Calculated properties

Formula, Symmetry, Method, μ_orb of the most magnetic atom (r2SCAN) [μ_B]
Ir2MnAl, R-3m, r2SCAN with spin-orbit coupling in second variation, 0.054
trigonal RbMnReCl7, "P3m1, no. 156", r2SCAN with spin-orbit coupling in second variation, -0.001
trigonal LaCrIrO6, "P312, no. 149", r2SCAN with spin-orbit coupling in second variation, -0.085
monoclinic Mn2WF7, "C2/m, no. 12", r2SCAN with spin-orbit coupling in second variation, 0.002
orthorhombic Co2N, "Pnnm, no. 58", r2SCAN with spin-orbit coupling in second variation, 0.033
MnTcI2Br4, C2, r2SCAN with spin-orbit coupling in second variation, 0.016
W2MnFe3, P63/mmc, r2SCAN with spin-orbit coupling in second variation, 0.008
tetragonal CoIr, "P4/mmm, no. 123", r2SCAN with spin-orbit coupling in second variation, 0.061
trigonal CaMgMnBi2, "P-3m1, no. 164", r2SCAN with spin-orbit coupling in second variation, 0.065
tetragonal KBiFe2O5, "P4/mmm, no. 123", r2SCAN with spin-orbit coupling in second variation, 0.016
FeIr3, Pmm2, r2SCAN with spin-orbit coupling in second variation, 0.094
tetragonal KLiMnSe2, "I-4m2, no. 119", r2SCAN with spin-orbit coupling in second variation, 0.013
orthorhombic Fe3Rh7, "Cmmm, no. 65", r2SCAN with spin-orbit coupling in second variation, 0.049
tetragonal Tl2AgFeF6, "P4/m, no. 83", r2SCAN with spin-orbit coupling in second variation, 0.010
Ir2MnGa, Fm-3m, r2SCAN with spin-orbit coupling in second variation, 0.054
cubic MnRuIrGa, "F-43m, no. 216", r2SCAN with spin-orbit coupling in second variation, 0.051
Rb2ReBr6, Fm-3m, r2SCAN with spin-orbit coupling in second variation, -0.096
rhombohedral MnReCl6, "R3, no. 146", r2SCAN with spin-orbit coupling in second variation, 0.005
ThCo2, P6/mmm, r2SCAN with spin-orbit coupling in second variation, 0.110
LaCo, R-3m, r2SCAN with spin-orbit coupling in second variation, 0.061
cubic Ba2FeOsO6, "Fm-3m, no. 225", r2SCAN with spin-orbit coupling in second variation, 0.051
trigonal LiMnTe2, "P-3m1, no. 164", r2SCAN with spin-orbit coupling in second variation, 0.047
hexagonal CeCo4Ga, "P-6m2, no. 187", r2SCAN with spin-orbit coupling in second variation, 0.093
perovskite RbMnF3, "Pm-3m, no. 221", r2SCAN with spin-orbit coupling in second variation, 0.000
Li2TcI6, C2/m, r2SCAN with spin-orbit coupling in second variation, 0.086
rhombohedral LiCa3RuO6, "R-3c, no. 167", r2SCAN with spin-orbit coupling in second variation, -0.017
trigonal VReCl6, "P312, no. 149", r2SCAN with spin-orbit coupling in second variation, -0.042
Rb2MnCl4, I4/mmm, r2SCAN with spin-orbit coupling in second variation, 0.001
RbRuBr6, R-3m, r2SCAN with spin-orbit coupling in second variation, 0.083
orthorhombic Ta2MnCo3Ir2, "Fmmm, no. 69", r2SCAN with spin-orbit coupling in second variation, 0.013
cubic Tl3CrF6, "Fm-3m, no. 225", r2SCAN with spin-orbit coupling in second variation, -0.030
rhombohedral VReBr6, "R3, no. 146", r2SCAN with spin-orbit coupling in second variation, -0.027